| crystal | case | theory | remark | Zn 2p3/2 BE (vs. E_vac of the adsorbate-free surface, one-point calibration to experiment) [eV] |
|---|---|---|---|---|
| hydroxyl-covered wurtzite-type ZnO(0001) bearing 5.6 bridge-bonded OH groups per square nanometer | surface Zn atom (bonded to 4 O; 1.2 Å below the adsorbate-free surface's top heavy atom; one of 5 alike) beside reacted SiHMe3 (split into C3H9Si (on O) and H (on Zn)), surface coverage 0.92 nm⁻² | r²SCAN ΔSCF on r²SCAN+rVV10 geometries | its lab check passed, but had no case like this; the slab has an unscreened polarization field; the slab's own field lowers the top's lines by roughly 0.2 eV against the substrate's; its calibration, in a metal, may not carry over; other products may be lower | 1024.61 |